Calculated properties

inverse spinel magnesium ferrite in No. 74
functional: HSEsol
remark: in the model cell's axes, which needn't be the real crystal's
second-order elastic constant C11: 327 GPa
second-order elastic constant C12: 114 GPa
second-order elastic constant C13: 146 GPa
second-order elastic constant C33: 286 GPa
second-order elastic constant C44: 104 GPa
second-order elastic constant C66: 66.4 GPa

Mg7Si4O14(OH)2 in No. 5
functional: RPBE
remark: in the model cell's axes, which needn't be the real crystal's
second-order elastic constant C11: 210 GPa
second-order elastic constant C12: 50.6 GPa
second-order elastic constant C13: 69.2 GPa
second-order elastic constant C33: 238 GPa
second-order elastic constant C44: 72.3 GPa
second-order elastic constant C66: 68.6 GPa